First-principles data

| Formula | Symmetry | Case | Theory | Remark | Result |
|---|---|---|---|---|---|
| ZnHgMg2Se4 | I-42m, #121 | - | M08-SO | - | calculated widest gap near the Fermi level 3.624 eV; calculated gap between filled and empty levels 3.624 eV |
| NbRu5Si4 | P4/mmm | - | r2SCAN+rVV10 | doubtful | density of states within about 0.2 eV of the Fermi level 0.338 states/eV per atom |
| GaPd4Y2Ge3 | C222, #21 | As_Ge (4-fold site), 1 of 9 replaced | r2SCAN meta-GGA | - | lattice constant a 5.969 Å; lattice constant b 5.955 Å; lattice constant c 10.28 Å; mean distance from the doped site to its 4 nearest neighbours 2.513 Å; change in volume per atom 0.229 % |
| silver indium disulfide (AgInS2) | R3m, #160 | Ag_i^{0}, 28-atom cell, μi = μi(pure element) | optB88-vdW | doubtful: it includes the strain energy of another functional's geometry | formation energy 0.26 eV |